First-principles data

According to HSEsol, Ag3Cr3Se2STe3 in No. 8 (remark: doubtful: it includes the strain energy of another functional's geometry) has a ΔH_mix relative to AgCrSeTe (R3m) and AgCrSTe (R3m) of 0.238 meV per atom.